Computed values

Calculations on the reaction Ru(cymene)(chd)* → Ru(chd)* + cymene* on Ru(0001) precovered with 3.8 NH per nm² (1.59 nm² cell, chd: 1,3-cyclohexadiene, cymene: p-cymene) with r²SCAN+rVV10//rev-vdW-DF2 (remark: the same calculation in rev-vdW-DF2 missed its lab check on clean surfaces' barriers; DFT didn't follow the whole path; the saddle is mainly another motion than the bond's breaking) yield a forward activation barrier from the adsorbed reactant of 0.93 eV.